DFT results

SnBaS3(010) surface in Pnma, thickness t = 5.9 Å | LDA | electron affinity χ: 3.68 eV
NiAg2Cu4 in R3m, (11-20) surface, 5.3 Å film | HSE06 (remark: doubtful) | WF: 4.14 eV
Nb2AgCuCs4S8 in F222 | HSE06 | theoretical bandgap: 3.06 eV
Al6CuNi4Rh in Amm2, neutral Cu_Ni (site 2 of 4), supercell size: 24 atoms, reference: pure elements | PBEsol | formation enthalpy: 0.86 eV
VTaCu6Te8 in P-4m2, neutral Va_Te (next to 3 Cu and 1 Ta), supercell size: 32 atoms, reference: pure elements | r²SCAN | formation enthalpy: 3.77 eV
Sc4Si3 in I-43d, neutral B_i, supercell of 28 atoms | rev-vdW-DF2 | density of states within about 0.4 eV of the Fermi energy: 0.516 states/eV per atom
Pt2SrGe in P6_3/mmc | MACE-MPA-0 (machine-learned potential) | formation energy: -0.74 eV per atom
Ga6FeY2, slab cut parallel to the (111) plane, ~15 Å thick, indexed on the ordered crystal's axes, outermost Ga replaced by In | PBEsol | WF: 4.33 eV